Computed values

At the HSE06 hybrid DFT level, oxygen vacancy near the a-La₂O₃/a-HfO₂ interface (5.8 Å into the amorphous La2O3 from interface 2, at a site bonded to 4 La) (remark: one site in one model; includes a wider rearrangement of the stack; not converged with the cell's size; a lower structure may be missing; this method missed its lab check) shows an E_t − E_v (+2/+1), a-La₂O₃ of 3.34 eV, a trap depth below the conduction band of amorphous La₂O₃, +2/+1 transition of 1.39 eV, an E_t − E_v (+2/+1), a-HfO₂ of 4.05 eV and a trap depth below the conduction band of amorphous HfO₂, +2/+1 transition of 1.51 eV. At the HSE06 hybrid DFT level, an O vacancy near the interface of amorphous La2O3 on amorphous SiO2 (1.6 Å into the amorphous SiO2 from interface 1, at a site bonded to 2 Si) (remark: one site in one model; the defect moves or rebonds away from this site; not converged with the cell's size; this method missed its lab check) shows an E_t − E_v (+2/0), a-La₂O₃ of 2.52 eV, a trap depth below the conduction band of amorphous La₂O₃, +2/0 transition of 2.20 eV, an E_t − E_v (+2/0), a-SiO₂ of 4.56 eV and a trap depth below the conduction band of amorphous SiO₂, +2/0 transition of 2.92 eV.